First-principles data

At the DFT (r2SCAN) level, a Ga atom (bonded to 4 O; 2.78 Å from the defect) at interstitial H (charge -1; as H on metal; nearest metals Ga at 1.6 Å, In at 2.1 Å, Ga at 2.8 Å, Ga at 2.8 Å and Ga at 2.8 Å) in indium gallium oxide (amorphous, 1 In per 2 Ga) (remark: such values missed their lab check; a learned potential made the glass; usually not the lowest form at this charge) shows a ⁷¹Ga quadrupole coupling constant (C_Q) of -9.8 MHz and an EFG asymmetry parameter η of 0.34.

At the DFT (r2SCAN) level, an O atom (bonded to 3 In; to 4 In without the defect; 1.91 Å from the defect) at interstitial H (charge -1; as a hydroxyl; nearest metals In at 2.4 Å, Ga at 2.5 Å, In at 2.8 Å, In at 2.8 Å and In at 3.2 Å) in a-InGaZnO (In:Ga:Zn = 2:1:1) (remark: not checked against measurements; a learned potential made the glass; it may ionize in a larger cell; metals trap two of the electrons, and in HSE06 such forms are almost never as stable as charge +1; includes a lasting rearrangement of the glass; without the cell's charged background, about 0.2 eV higher per unit of positive charge; with the core hole its sign may differ) shows an O 1s BE shift (initial state only) vs. mean O BE of the defect-free film of -0.49 eV and a ΔE_B(O 1s, initial state) with respect to the same site in the defect-free cell of -0.34 eV.

At the HISS level, an interstitial O2 molecule in amorphous In-Ga-Zn oxide (In:Ga:Zn = 5:1:3) (remark: a learned potential made the glass; not checked against measurements, and a related check on crystals missed) shows a σ[ε(0/-1)] across void-adjacent sites of 0.45 eV.

According to r2SCAN ΔSCF on HSE06 geometries, a Si atom (bonded to 1 H at 1.46 Å, 2 O at 1.62 to 1.65 Å and 1 N at 1.72 Å; bonded to the added H; 1.8 Å into the amorphous SiO2 from the interface at the Si face (0001) of 4H-SiC) at an O vacancy with added 2 H (charge 0; 1.3 Å into the amorphous SiO2 from the interface at the Si face (0001) of 4H-SiC) in a stack of nitrided SiO2 layer on the basal faces of 4H-SiC (remark: atoms' shifts narrowly missed their lab check; one small model of the interface; the frozen core made Si's shifts 12% too large in test molecules; includes this model's interface dipole) has a Si 2p BE shift (reference: mean peak position inside defect-free 4H-SiC) of 1.31 eV.

According to G0W0@ωB97X-D3(BJ)//ωB97X-D3(BJ), gaseous Ge(vinyl)3 (name: trivinylgermanium) (remark: not checked against measurements) has an E_B of occupied level 1 (numbered from the HOMO, degenerate levels grouped) of 7.1 eV, an E_B of occupied level 2 (numbered from the HOMO, degenerate levels grouped) of 10.1 eV, an E_B of occupied level 3 (numbered from the HOMO, degenerate levels grouped) of 10.7 eV, an E_B of occupied level 4 (numbered from the HOMO, degenerate levels grouped) of 10.9 eV, an E_B of occupied level 5 (numbered from the HOMO, degenerate levels grouped) of 11.0 eV and an E_B of occupied level 6 (numbered from the HOMO, degenerate levels grouped) of 13.5 eV.

At the B3LYP-D4/C-PCM level, the first intermediate in the aqueous cleavage of the Si-Si bond of SiH(OH)-Si on an edge of a ten-atom cage cut from silicon and capped with H, as on a (100) face (a cluster model of silicon) by NH2O⁻ (3 further explicit waters, etchant at 1 mol/L, associative path; at this point: adduct) shows a length of the Si–Si bond to the leaving group of 2.369 Å.

According to DFT (r2SCAN), osmium diffusion by exchange with a vacancy in cubic rhodium aluminide (Pm-3m) (substitutional on the Rh site, paired with a Rh vacancy, chemical potentials limited by the elemental phases or spontaneous vacancy formation, competing compounds neglected) (remark: this method missed its lab check; diffusion in real samples may be far faster) has a diffusion activation energy at the equilibrium vacancy concentration under Rh-rich conditions of 6.65 eV and a diffusion activation energy at the equilibrium vacancy concentration under Al-rich conditions of 4.86 eV.

At the DFT (r2SCAN) level, oxygen interstitial close to the amorphous Al2O3/amorphous In3GaZn2O8 interface (a-In3GaZn2O8, 2.6 Å from interface 2, bonding 1 O + 1 Zn (charge +1) / 1 Ga + 1 In + 1 Zn (charge -2)) (remark: one site in one model; shallow levels aren't counted; its depth differs with its charge) shows a stable defect charge at E_F − E_V = 0, with E_V that of a-In3GaZn2O8 of 1 e and an equilibrium charge state at E_F = E_C in a-In3GaZn2O8 of -2 e.

According to LAK on r2SCAN geometries, a Zn atom (bonded to 4 O; 3.32 Å from the defect) at an O vacancy (charge +2; the missing O was bonded to 1 Ga and 3 Zn; nearest metals Zn at 2.3 Å, Zn at 2.8 Å, Zn at 3.3 Å, Zn at 3.3 Å and Zn at 3.6 Å) in gallium zinc oxide (amorphous, 1 Ga per 2 Zn) (remark: such values missed their lab check; a learned potential made the glass; includes a lasting rearrangement of the glass) has a ⁶⁷Zn C_Q of 21.9 MHz.

According to PBEsol ΔSCF on r2SCAN+rVV10 geometries, an O atom (in C5H8InO3; bonded to H and In, and to In of the surface; donating an H bond to O) of the adsorbed product of the step O-In(acac)2* + H2O → O-In(OH)(acac)* + Hacac (earlier: In(acac)3 binds at O-H and loses acac as Hacac) on amorphous InGaZnO4 surface with OH at an areal density of 6.9 nm⁻² (coverage = 0.86/nm2) (remark: its lab check passed, but had no case like this; one small patch, and a learned potential made the glass; the surface is metastable, as it has a lower form; the product may have lower forms) has a BE(O 1s) relative to E_vac of the surface prior to adsorption (single-line experimental calibration) of 535.54 eV and an O 1s core-level shift with respect to the substrate line of 0.90 eV.

At the optB88-vdW on rev-vdW-DF2 geometries level, an ordered monolayer of the carboxylic acid C8H8O2 (R-COOH → RCOO* + ½ H2, R = benzyl) on clean Pt(111) single-crystal surface (remark: this kind of calculation missed its lab check) shows an energetically most favorable coverage on a per-molecule basis (out of 3.75, 4.28 and 5) of 3.75 molecules/nm².

At the r2SCAN on HSE06 geometries level, the silicon-zinc pair (Si_Al–Zn_Al) in sapphire (aluminium oxide) (charge -1, spin 1/2, about C1 symmetry, nucleus: O with 1 Si at 1.74 Å and 3 Al at 1.88 to 2.09 Å, 1.74 Å from the atom with the most spin) (remark: this charge is never the stable one; the sign means little, as η is near 1) shows an e²qQ/h for ¹⁷O of -2.84 MHz.

At the hybrid DFT (HSE06) level, the silicon-silicon pair (Si_Hf–Si_Hf) in ordered Hf0.5Zr0.5O2 (Pc) (polar orthorhombic polymorph, (001) planes occupied alternately by hafnium and zirconium, defect with net charge -1, electron spin 1/2 and symmetry close to C1) (remark: this charge is never the stable one) shows a N↑ − N↓ summed over all Hf atoms of 0.10 electrons, a N↑ − N↓ summed over all O atoms of 0.26 electrons, a N↑ − N↓ summed over all Si atoms of 0.00 electrons and a N↑ − N↓ summed over all Zr atoms of 0.64 electrons.

According to r2SCAN+rVV10//rev-vdW-DF2, the dissociation of adsorbed (CH3)3CNH2 into adsorbed CH3C(CH2)(CH3)NH2 and H on F-precovered Rh(111) (9.9 F atoms per nm²) (cell cross-section 1.01 nm^2) (remark: the same calculation in rev-vdW-DF2 missed its lab check on clean surfaces' barriers; any barrier to entering the layer is left out; the slab's lower magnetic state isn't used) has a TS energy vs. gas-phase reactant of -2.09 eV.

According to hybrid DFT (HSE06), an O vacancy with added Cl near the HfO2/Si(001) interface (a-HfO2, 0.3 Å from interface 1 = upper Si(001) surface in contact with HfO2) (remark: one site in one model; the defect moves or rebonds away from this site; includes a wider rearrangement of the stack; not checked against measurements) has a detachment energy of chlorine as a free atom, with the charge state staying at +1 of 4.86 eV.

At the rev-vdW-DF2 level, an ordered monolayer of the phosphonic acid C11H23O3P (R-PO(OH)2 → RPO3H* + ½ H2, R = undec-10-enyl) on pristine (100) face of TiN (4.48 × 10¹⁴ molecules/cm², 2 per cell) shows a number of gauche defects in the chains of 0 per cell, an avg. no. of bonds to substrate of 2 per molecule and an average O–Ti bond length (molecule–surface) of 2.07 Å.

According to hybrid DFT (HSE06), the aluminum-arsenic pair (Al_Si–As_Si) in α-quartz silicon dioxide (P3221) (most favourable atomic arrangement for each defect charge) (remark: the pair may not be bound; not checked against measurements) has a ΔE^f (q = -2, E_F = E_v, hydrostatic, ΔV/V_0 = -1.5%) of 79 meV, a ΔE^f (q = -2, E_F = E_v, hydrostatic, ΔV/V_0 = +1.5%) of -79 meV, a formation enthalpy change of the defect in charge state -2 with -2% equibiaxial strain in the (001) plane, Fermi energy at the valence-band edge of 139 meV, a formation enthalpy change of the defect in charge state -2 with +2% equibiaxial strain in the (001) plane, Fermi energy at the valence-band edge of -155 meV, a change in defect formation energy at -1% strain under uniaxial stress along [100] for charge state -2, most favorable orientation, Fermi level at the VBM of 14 meV and a change in defect formation energy at +1% strain under uniaxial stress along [100] for charge state -2, most favorable orientation, Fermi level at the VBM of -65 meV.

According to TASK on r2SCAN+rVV10 geometries, a wurtzite Al0.67Sc0.33N(0001) capacitor with short-circuited Pt(111) electrodes (8 cation planes thick, ordered alloy with zigzag chains of the rarer cation, fcc Pt strained to fit the film, abrupt single-domain model, with Nb in place of the metal of the electrode's first plane at its top interface, at the top electrode) (remark: the same calculation in r2SCAN+rVV10 missed its lab check; an electrode reconstructed; includes any change in the interface's bonding) has a change in the interfacial barrier E_C − E_F on ferroelectric switching (P away from minus toward the electrode) of -0.92 eV.

According to RPBE//r2SCAN+rVV10, the reaction Sc* + 3 F* + 2 THF(g) → Sc vacancy + ScF3(THF)2(g) at a top Sc atom (originally bonded to 5 F) on ScF3(100) at its fivefold site (1.62 nm² cell) (remark: not checked against measurements; includes a rearrangement of the surface; the vacancy's form may be peculiar to r2SCAN+rVV10) has an overall reaction energy per atom removed of 3.16 eV.

At the dielectric-dependent r2SCAN hybrid on r2SCAN geometries level, V_Al at the perfect basal screw dislocation in hexagonal aluminum nitride (P63mc) (Burgers vector 1/3⟨11-20⟩, line along ⟨11-20⟩, core structure: shuffle set, in the middle of a six-membered ring, one defect per 12.4 Å of line) (remark: the same calculation in r2SCAN missed its lab check in Si; the core shifts or is rebuilt, so it depends on the defects' spacing) shows a binding energy to the dislocation (positive = attractive) for a mid-gap Fermi level, charge state -1 at the core and -3 in the bulk of 3.08 eV.

At the hybrid DFT (HSE06) level, an O vacancy with added F near the interface of SiO2 on the polar faces of GaN (1.2 Å into the amorphous SiO2 from interface 1, the Ga face, (0001), of GaN against SiO2) (remark: one site in one model; this method missed its lab check) shows an isotropic HFCC (69Ga) of the atom with the largest spin population, charge state 0 of 3632.3 MHz.

At the DFT (LDA) level, beryllium and zirconium co-doped GaN, rocksalt phase, at 8.33% and 8.33% of the cation sites, respectively (fully relaxed, single Ga40Be4Zr4N48 SQS) (remark: not checked against measurements) shows a lattice constant a of 4.221 Å.

According to RPBE + harmonic transition-state theory on rescaled rev-vdW-DF2 geometries and vibrations, F out-diffusion at the Al-terminated θ-CuAl2(001) surface (θ_F = 9.6 nm⁻² (7 atoms/cell), least-bound atom, IS: lowest minimum at depth 2.15–5 Å, FS: lowest subsurface minimum at depth ≤ 2.15 Å, rest of the adlayer still adsorbed) (remark: not checked against measurements; the layer reconstructs the surface, and other reconstructions may be lower; a whole plane shifted sideways, so it may depend on the slab's size; the saddle leads to a state with a displaced host atom) has a rate constant at 200 °C expressed as log₁₀(k/s⁻¹) of 8.1, a rate constant at 300 °C expressed as log₁₀(k/s⁻¹) of 8.9 and a rate constant at 400 °C expressed as log₁₀(k/s⁻¹) of 9.5.

At the DFT (r2SCAN) level, the boron-boron pair (B_Si–B_Si) in 3C-silicon carbide (F-43m) (3C polytype, charge -1, Cs symmetry, local vibrational mode: the 2nd highest of 4, mostly of atoms other than the defect's B and B, in a phonon gap) shows a mode KE fraction on one C (1.67 Å from defect B) of 0.47, a fraction of the mode's kinetic energy on a C atom 1.66 Å from the defect's B atom (larger fraction of 2 such atoms) of 0.07, a fractional contribution to the mode's kinetic energy from the defect boron atom whose nearest carbon neighbour is closer of 0.06, a mode KE fraction on one C at 1.66 Å from defect B (lower of 2 values) of 0.04, a fraction of the mode's kinetic energy on a C atom 1.76 Å from the defect's B atom (larger fraction of 2 such atoms) of 0.03 and a mode KE fraction on one C at 1.76 Å from defect B (lower of 2 values) of 0.03.